Computed values

Task: estimate the DFT (r2SCAN) result for Ta₃Ga₃B [Imm2].
Answer: mean interatomic distance between gallium and its 2 nearest neighbouring atoms 2.251 angstrom

Q: What does DFT (r2SCAN) give for La₃Y₃InGa₂Ge₃ [C2]?
A: The mean interatomic distance between gallium and its 2 nearest neighbouring atoms is 2.648 angstrom and the mean interatomic distance between indium and its 2 nearest neighbouring atoms is 2.779 angstrom.

Q: What does hybrid DFT (HSE06) give for Ga2Al4N3P3 [Cm]?
A: The mean interatomic distance between gallium and its 2 nearest neighbouring atoms is 2.032 angstrom.